aqueous [In(HO2)(OH)(H2O)4]⁺, octahedral, singlet, ligand bound by 1 O, protonated at O; ligand, in any protonation state: peroxide by ωB97M-V/SMD//B3LYP-D4 with no outer waters => Wiberg bond order from In to the ligand's O 0.49, Wiberg bond order from In to hydroxide 0.60, lowest Wiberg bond order from In to water 0.25, highest Wiberg bond order from In to water 0.27